First-principles data

Task: estimate the harmonic transition-state theory on optB88-vdW//rev-vdW-DF2 result for the loss of one O atom from adsorbed MoO2Cl2 to the Mo(321) surface, leaving MoOCl2* and O*, at an oxygen precoverage of 10.8 atoms per nm² (1.11 nm² surface supercell) (remark: the same calculation in rev-vdW-DF2 missed its lab check on clean surfaces' barriers; the layer rearranges into a higher form than its reference, and a lower one may exist; an adsorbed state may be short-lived; the barrier may be far too high, as the path may not begin at the reactant's lowest pose; the saddle has no imaginary mode on a rigid slab; an earlier saddle may be higher; may be too fast, as any rise to the separated fragments isn't counted).
Answer: log₁₀ of the forward rate constant kf (s⁻¹) at 200 °C 5.3, log₁₀ of the forward rate constant kf (s⁻¹) at 300 °C 6.6 and log₁₀ of the forward rate constant kf (s⁻¹) at 400 °C 7.6

Q: What does r²SCAN+rVV10//rev-vdW-DF2 give for NH* → H* + N* on Al-terminated θ-CuAl2(001) (remark: not checked against measurements)?
A: The reaction energy at infinite separation of the adsorbed species is 0.74 eV.

Task: estimate the r²SCAN with half a core hole result for an O atom (neighbours Ga at 1.84 Å (which has 4 O), Zn at 1.93 Å (4 O), Zn at 2.05 Å (4 O); 2.95 Å from the defect) at an O vacancy (charge 0; the missing O was bonded to 1 Ga and 3 Zn; nearest metals Zn at 1.7 Å, Zn at 1.8 Å, Ga at 1.8 Å, Zn at 2.6 Å and In at 3.4 Å) in amorphous InGaZnO4 (1 eV broadening, energy scale calibrated to ZnO's measured peak) (remark: not checked against measurements; a learned potential made the glass).
Answer: O K-edge σ_abs at peak 1 of 3 1.12 Mb, O K-edge XAS intensity at the top of peak 2 of 3 (as a cross section) 1.05 Mb and oxygen K-edge X-ray absorption cross section at peak 3 of 3 0.47 Mb

Q: What does hybrid DFT (HSE06) give for B_Si-F_C in 4H-silicon carbide (charge-state-specific ground-state geometry) (remark: not checked against measurements)?
A: The relaxation volume of the defect with charge 0 is -1.4 Å^3, the slope of the defect formation energy versus biaxial strain in the (001) plane (tensile positive) for charge state 0 is 129 meV/%, the strain sensitivity of the defect formation energy under [100] uniaxial tensile stress, signed minimum over orientations (q = 0) is -29 meV/% and the strain derivative of the defect formation energy for uniaxial stress along [100] (tensile strain positive), charge state 0, maximum over defect orientations is 211 meV/%.

Task: estimate the DFT (r2SCAN) result for wurtzite Al0.75Sc0.25N with 8.33% Ga on the cation sublattice (film orientation (0001), biaxial strain +2%, one Al32Sc12Ga4N48 SQS, switching path: uniform, via layered hexagonal).
Answer: spontaneous polarisation along c, taken as half the switched charge 106.5 μC/cm2

Q: What does PBEsol on rescaled r²SCAN geometries give for a substrate-free layer, 3.06 nm thick, parallel to the (111) plane of NiAl (nickel monoaluminide) in No. 221 (conduction along [10-1] at 300 K, 37 layers of atoms, each face ending in aluminum) (remark: not checked against measurements)?
A: The ballistic-limit G/W (chemical potential shift Δμ = -0.2 eV) is 29.0 G₀/nm, the ballistic-limit G/W (chemical potential shift Δμ = -0.1 eV) is 26.8 G₀/nm, the ballistic-limit G/W (chemical potential shift Δμ = +0.1 eV) is 27.8 G₀/nm and the ballistic-limit G/W (chemical potential shift Δμ = +0.2 eV) is 27.1 G₀/nm.

Task: estimate the r²SCAN+rVV10 result for the reaction HfCp(OMe)3 → C8H13HfO3* + H* (by C-H scission; HfCp(OMe)3 = (cyclopentadienyl)trimethoxohafnium) at a full inhibitor layer of bis(dimethylamino)dimethylsilane (bound by SiMe2(NMe2)2 → SiC6H17N2* + ½ H2; 1.9 per nm²) on bare (0001) face of ruthenium (1.57 nm² surface unit cell) (remark: an unconfirmed saddle).
Answer: q_Bader of the reacting C atom at the transition state 0.39 e and q_Bader of the reacting H atom at the transition state -0.06 e

Task: estimate the ωB97M(2)//PBE0-D3(BJ) result for the gas-phase reaction InCl2(NEt2) → InCl(NEt2) + Cl (remark: not checked against measurements).
Answer: bond dissociation enthalpy, ΔH_298 370.3 kJ mol⁻¹

Q: What does hybrid DFT (HSE06) give for La_Ti in the TiN(001)/m-HfO2(010)/TiN(001) stack (1.0 Å from the terminating plane of the electrode at interface 1, local bonding 5 N + 1 O, density per area 9.4×10¹³ cm⁻²) (remark: one site in one model; includes a wider rearrangement of the stack; only its sign was checked against measurements)?
A: The ΔΦe, positive for increasing effective work function is -0.14 eV.

Task: estimate the hybrid DFT (HSE06) result for wurtzite GaN with 6.25% B on the cation sublattice (σ = 0, monodomain, single SQS configuration, Ga45B3N48) (remark: the same calculation in r2SCAN+rVV10 missed its lab check).
Answer: 33 component of the piezoelectric strain tensor d 2.2 pm/V, 31 component of the piezoelectric strain tensor d -1.2 pm/V, 15 component of the piezoelectric strain tensor d -2.4 pm/V and effective piezoelectric coefficient d33,f of a clamped film along c 1.66 pm/V

Q: What does LAK on r²SCAN geometries give for an O atom (bonded to 2 In and 2 Zn at 1.96 to 2.25 Å) in amorphous indium gallium zinc oxide with an atomic ratio of In:Ga:Zn = 2:1:2 (pristine, quenched model 1) (remark: such values missed their lab check; a learned potential made the glass)?
A: The C_Q (e²qQ/h) of ¹⁷O is -2.53 MHz.

Q: What does dielectric-dependent r²SCAN hybrid on r²SCAN geometries give for the 60° perfect dislocation in Ge (germanium) in No. 227 (Burgers vector 1/2⟨110⟩, line along ⟨110⟩, glide plane (111), core structure: shuffle set, reconstructed, split or spread over 6 Å, dipole array with cores 18 Å apart) (remark: not checked against measurements; the cell has little or no gap, so it may not be converged; a split core, whose energy depends on the cell; an electronic state is unsure)?
A: The total dislocation energy per unit length, core plus elastic is 1.006 eV/Å.

Q: What does ωB97X-D3(BJ) give for gaseous SF5Br⁻ (doublet, anion of: bromopentafluorosulfur)?
A: The zero-point vibrational energy (ZPVE) is 0.396 eV, the smallest harmonic wavenumber is 104 cm^-1 and the highest normal-mode frequency (harmonic) is 778 cm^-1.

Q: What does r²SCAN-D4//ωB97X-D3(BJ) give for the gas-phase dissociative electron attachment e⁻ + GaF3(NCMe) → GaF3⁻ + MeCN (NCMe: acetonitrile) (remark: not checked against measurements)?
A: The thermochemical reaction threshold ΔE(0 K) is -0.74 eV.

Q: What does PBEsol ΔSCF on r²SCAN+rVV10 geometries give for a Cl atom (in Cl3Ge; bonded to Ge; one of 3 alike) of reacted GeCl4 (split into Cl3Ge (on Ge) and Cl (on Si)) on Si0.5Ge0.5(100)-(2×1) slab whose dimer atoms each carry one H (adsorbate coverage of 0.82 per nm²) (remark: not checked against measurements; one random arrangement of the alloy; other products may be lower)?
A: The Cl 2p3/2 core-level shift with respect to Ge-bound Cl in gaseous GeCl4 is -2.93 eV.

Q: What does LAK on r²SCAN geometries give for an O atom (bonded to 1 In and 2 Zn; 2.73 Å from the defect) at interstitial H (charge -1; as H on metal; nearest metals In at 1.9 Å, In at 2.0 Å, In at 2.7 Å, Zn at 2.9 Å and In at 3.2 Å) in amorphous indium gallium zinc oxide with an atomic ratio of In:Ga:Zn = 3:1:1 (remark: such values missed their lab check; a learned potential made the glass; usually not the lowest form at this charge; includes a lasting rearrangement of the glass)?
A: The C_Q (e²qQ/h) of ¹⁷O is 5.35 MHz.